DFT results

Ga2TaSbO8 [Cmmm]
functional: r2SCAN
modulus of rigidity (G): 110 GPa
Young modulus: 283 GPa
Poisson's ratio σ: 0.28
calculated density: 7.29 g cm⁻³
bulk modulus of elasticity: 209 GPa
Ranganathan–Ostoja-Starzewski anisotropy index: 1.5

C9H7AgN2 [P2_1]
functional: r2SCAN+rVV10
closest C–H contact distance: 1.08 Å
closest C–N contact distance: 1.35 Å
shortest C–C bond length: 1.37 Å
closest Ag–N contact distance: 2.08 Å

C16H15IN2 [P-1]
functional: HSE06
computed minimum direct band gap: 2.47 eV
computed E_g (with SOC): 2.41 eV
computed lowest direct energy gap with spin–orbit effects: 2.46 eV

cobalt niobate [C2/m]
functional: r2SCAN+U
formation enthalpy: -2.60 eV/atom